MnGa(001) (P4/mmm) contact to CaF2(111) (Fm-3m) | r2SCAN+rVV10 with HSE06 band edges (remark: this method failed a lab check: a barrier's change between two metals on one substrate) | electron Schottky barrier: 2.74 eV | hole Schottky barrier: 6.75 eV
InGaAs2(001) contacted by PtCoO2 | r2SCAN with HSE06 band edges (remark: this method failed its lab check) | electron Schottky barrier: 0.07 eV | hole Schottky barrier: 0.44 eV
Lu3Si5 on Si(110), with segregated As | r2SCAN with HSE06 band edges (remark: this method failed its lab check) | electron Schottky barrier: 0.37 eV | hole Schottky barrier: 0.75 eV
interface between Ti(0001) and anatase-structured TiO2(001) | r2SCAN+rVV10 with HSE06 band edges | electron Schottky barrier: 0.05 eV; vs measured: Ti on TiO2: Schottky barrier for electrons 0.13 eV (8 nm thin film, I-V)
Si(110) contacted by PtSi, with Y segregated at the interface | r2SCAN with HSE06 band edges (remark: this method failed its lab check) | electron Schottky barrier: 0.54 eV | hole Schottky barrier: 0.58 eV
interface between Cu3Au(111) and SrO(110) | r2SCAN+rVV10 with HSE06 band edges | electron Schottky barrier: 1.99 eV
diamond(001) contacted by Ag3Sn | r2SCAN with HSE06 band edges (remark: this method failed its lab check) | electron Schottky barrier: 4.30 eV | hole Schottky barrier: 1.00 eV
LaCd(110) (Pm-3m) contact to P(010) (Cmce) | r2SCAN+rVV10 with HSE06 band edges (remark: this method failed a lab check: a barrier's change between two metals on one substrate) | electron Schottky barrier: 0.26 eV | hole Schottky barrier: 0.13 eV